First-principles data

formula; system; theory; remark; initial-state chemical shift of the Ga 1s binding energy from its mean in the defect-free film [eV]; initial-state Ga 1s core-level binding energy shift relative to the same atom in the defect-free structure [eV]
amorphous GaZnO_x (Ga/Zn = 2/1); "Ga atom (bonded to 4 O; 3.60 Å from the defect) at an O vacancy holding two H (charge 0; as two H on metals; the missing O was bonded to 3 Ga; nearest metals Ga at 1.8 Å, Ga at 2.1 Å, Ga at 2.2 Å, Zn at 3.4 Å and Ga at 3.5 Å)"; DFT-r2SCAN; "not checked against measurements; a learned potential made the glass; with the core hole its sign may differ"; 0.21; 0.06
amorphous Ga2O3 (a-Ga2O3); "Ga atom (bonded to 4 O; 3.68 Å from the defect) at an O vacancy (charge +2; the missing O was bonded to 3 Ga; nearest metals Ga at 2.3 Å, Ga at 2.3 Å, Ga at 2.5 Å, Ga at 3.1 Å and Ga at 3.1 Å)"; DFT-r2SCAN; "not checked against measurements; a learned potential made the glass; without the cell's charged background, about 0.2 eV higher per unit of positive charge; with the core hole its sign may differ"; 0.28; 0.19
amorphous In-Ga oxide (In:Ga = 1:5); "Ga atom (bonded to 4 O; to 5 O without the defect; 2.30 Å from the defect) at an O vacancy (charge 0; the missing O was bonded to 3 Ga; nearest metals Ga at 1.5 Å, Ga at 1.6 Å, Ga at 2.3 Å, In at 3.5 Å and Ga at 3.7 Å)"; DFT-r2SCAN; "not checked against measurements; a learned potential made the glass; with the core hole its sign may differ"; 0.04; 0.28
amorphous GaZnO_x (Ga/Zn = 5/1); "Ga atom (bonded to 4 O; 2.57 Å from the defect) at interstitial H (charge -1; as a hydroxyl; nearest metals Ga at 2.3 Å, Ga at 2.6 Å, Ga at 2.7 Å, Zn at 3.0 Å and Ga at 3.2 Å)"; DFT-r2SCAN; "not checked against measurements; a learned potential made the glass; metals trap two of the electrons; includes a lasting rearrangement of the glass; without the cell's charged background, about 0.2 eV higher per unit of positive charge; with the core hole its sign may differ"; -0.26; -0.13
amorphous GaZnO_x (Ga/Zn = 1/1); "Ga atom (with a share of the trapped electrons; neighbours O at 1.86 and 1.94 Å; H at 1.59 Å; nearest metal Zn at 2.39 Å; 1.39 Å from the defect) at an O vacancy with one H 2.4 Å away (charge -1; as H on metal; the missing O was bonded to 1 Ga and 2 Zn; the metals nearest to the vacant site are Ga at 1.4 Å, Zn at 1.6 Å, Zn at 1.7 Å, Ga at 3.3 Å and Ga at 3.4 Å)"; DFT-r2SCAN; "not checked against measurements; a learned potential made the glass; metals trap two of the electrons; without the cell's charged background, about 0.2 eV higher per unit of positive charge; with the core hole its sign may differ"; 0.38; 0.20